Computed values

Q: What does PET-OMAD-S (machine-learned potential) give for CdIn4P4S (#160)?
A: The formation energy is -0.28 eV/atom.

Q: What does r²SCAN+rVV10 give for Ti3WSSe7 (#6)?
A: The formation energy is -1.03 eV/atom.

Q: What does r²SCAN give for BaLaFeO4 (#107)?
A: The formation energy is -2.77 eV/atom.

Q: What does r²SCAN give for BaZrSe3 (#65)?
A: The formation energy is -1.87 eV/atom.

Q: What does optB86b-vdW give for PtRhCu2 (#65) (remark: doubtful: it includes the strain energy of another functional's geometry)?
A: The formation energy is 0.03 eV/atom.

Q: What does vdW-DF3-opt1 give for In2AlPTe3 (#8)?
A: The formation energy is -0.30 eV/atom.

Q: What does r²SCAN+rVV10+SOC give for Ba2SrLa3Ca6 (I4mm)?
A: The formation energy is 0.08 eV/atom.

Task: estimate the SevenNet-0 (machine-learned potential) result for Ag3AuCu2Sn2 (Amm2).
Answer: formation energy 0.01 eV/atom

Task: estimate the r²SCAN+rVV10 result for Mn3Ga2Al (Cmmm).
Answer: formation energy -0.29 eV/atom

Q: What does LAK give for ScHfAl4 (F-43m)?
A: The formation energy is -0.53 eV/atom.

Q: What does HSE06 give for Ta2AlC MAX phase?
A: The formation energy is -0.66 eV/atom.

Task: estimate the PET-OMat-S+D3(BJ) (machine-learned potential) result for Te4AsP3Se2 (#8).
Answer: formation energy 0.05 eV/atom